Calculated properties

With r2SCAN, we obtain for the Hf-Zr-Pd compound HfZrPd (P4/nmm, no. 129) an energy of formation of -0.50 eV/atom.